First-principles data

compound; symmetry; case; method; remark; result
BaScB2O6; R-3; [1-100] axis strained by +2%, remaining dimensions unchanged; LDA; doubtful: the cell may not be fully relaxed; D(E) averaged from about 0.2 eV below to about 0.2 eV above EF 0.516 states/eV per atom
Fe3Co3Pt2Ni2; P4mm; -; PBEsol; -; "lattice parameter along the a axis 2.779 Å; lattice constant c 15.17 Å; mass per unit volume 12.07 g cm⁻³; mean distance to the closest neighbouring atom 2.451 Å"
Ba3CaS4; P4/mmm; -; PET-OMat-S (machine-learned potential); -; bulk modulus 43 GPa
K3Nb2S11; C2/c; -; DSH; -; calculated smallest valence-to-conduction band gap at the same k-point 3.067 eV
CsKZn2P2; P-3m1; -; PET-OMat-S (machine-learned potential); -; lowest q = 0 optical phonon frequency ν_opt (minus sign if imaginary) 44.15 cm⁻¹
BaCaCo2O8; C2; -; SOGGA; -; magnetic moment 0.17 μ_B/atom
RbHg2ScTe4; I222; [010]–[100] shear strain: +0.75%; GLLB-SC; -; mh* (harmonic average over directions) 1.351 m_e
La4RhAu2In; R-3m; P = 4.5 GPa; r2SCAN; -; D(E) averaged from about 0.2 eV below to about 0.2 eV above EF 0.601 states/eV per atom